Computed values

| Compound | Case | Theory | Remark | Cu 2p3/2 BE (vs. E_F, one-point calibration to experiment) [eV] | Cu 2p3/2 binding energy shift relative to the substrate peak [eV] |
|---|---|---|---|---|---|
| adsorbate-free Cu(111) | surface Cu atom (bonded to 9 Cu, and to N of the adsorbate; 0.2 Å above the adsorbate-free surface's top heavy atom) beside intact adsorbed tBuNH2, surface coverage 1.14 nm⁻² | PBEsol ΔSCF on r²SCAN+rVV10 geometries | its lab check passed, but had no case like this | 932.52 | -0.29 |